Calculated properties

With DFT (PBEsol), we obtain for tetragonal CaCu₂NaS₄Y (space group P4̄2m) a hole mass (harmonic mean over directions) of 1.427 m_e.
With LAK, we obtain for trigonal AlGeO₃ (space group P3̄1m) a hole mass (harmonic mean over directions) of 0.718 m_e.
Calculations on orthorhombic As₆Ba₅Ca (space group Amm2) with DFT (r2SCAN) yield a hole mass (harmonic mean over directions) of 0.861 m_e and an energy of mixing from CaAs and BaAs in the P-62m structure of 13.09 meV/atom.
Calculations on Zr6N6TeS2 (space group P-31m) with DFT (r2SCAN) yield a hole mass (harmonic mean over directions) of 0.461 m_e and an energy of mixing from Zr2N2Te and Zr2N2S in the P-3m1 structure of 41.97 meV/atom.